Simulation summary

| Compound | Space group | System | Method | Remark | Surface energy [J/m²] |
|---|---|---|---|---|---|
| Th2VN3 | Immm | (013) surface | r²SCAN | - | 1.58 |
| barium zinc oxide (BaZnO2) | P3121 | (11-21) facet | r2SCAN+rVV10 | may be polar | 1.14 |
| BaLaNi2N2 (001) | Pmc21 | - | r²SCAN | - | 0.58 |
| Sr2Ir3Ga (0001) | R-3m | a different cut | r²SCAN | - | 0.94 |
| AcMgSi | P63/mmc | (10-12) surface | r²SCAN | - | 0.83 |
| TlBaOBr (100) | C2/m | - | rev-vdW-DF2 | - | 0.10 |
| CaPt2Ge2 (100) | P4/nmm | - | r2SCAN+rVV10 | - | 1.06 |
| CsPt2Si2 | I4/mmm | (001) surface, another cut | GGA-PBE | - | 0.46 |
| CsPt2P2 (001) | I4/mmm | - | GGA-PBE | perhaps lowered by a distortion | 0.25 |
| Ca2NiCu (210) | Fm-3m | spin-paired calculation | r²SCAN | - | 0.66 |
| CaLaSi2 (001) | Amm2 | - | r²SCAN | - | 0.65 |
| MgGa (130) | I41/a | - | r²SCAN | - | 0.76 |
| RaPtSi (110) | P213 | - | r²SCAN | - | 0.78 |
| TbNi12B6 | R-3m | (11-23) surface, no spin | r²SCAN | - | 2.33 |
| PbCdI4 | C2/m | (100) surface | r2SCAN+rVV10 | - | 0.10 |
| La3Tl5 | Cmcm | (110) surface | r²SCAN | - | 0.80 |
| CsSrPd3Sb3 | C2/m | (001) surface | r2SCAN+rVV10 | - | 0.15 |
| ZrW | Pm-3m | (100) surface | GGA-PBE | - | 2.03 |
| BH2 | I41 | (001) surface | r2SCAN+rVV10 | may be polar | 0.70 |
| CsTlF2 (10-1) | P21/m | - | r2SCAN+rVV10 | - | 0.17 |
| scandium oxide fluoride (ScOF) | Fdd2 | (120) facet | r²SCAN | - | 1.19 |
| L12 TiIr3 | Pm-3m | (221) surface | r²SCAN | - | 2.98 |
| rutile ruthenia (101) | - | - | GGA-PBE | - | 1.22 |
| BaPtP | P21/c | (100) surface | r²SCAN | - | 0.59 |
| PdTlPb (113) | Fmmm | - | r²SCAN | - | 0.50 |
| CrB-type niobium monoboride (111) | Cmcm | - | GGA-PBE | - | 3.02 |
| TiNH (111) | F-43m | - | r2SCAN+rVV10 | may be polar | 0.79 |
| Zr3Mo2Ga4 (11-22) | P63/mcm | - | r²SCAN | - | 1.97 |
| LaRu3B2 (10-11) | P6/mmm | - | GGA-PBE | - | 1.86 |
| titanium monoarsenide (TiAs) | P63/mmc | (20-21) facet | r²SCAN | - | 1.25 |
| BaSn2H (10-11) | P3m1 | - | r2SCAN+rVV10 | - | 0.43 |
| Ir2ZnB2 (101) | I4/mmm | - | GGA-PBE | - | 1.91 |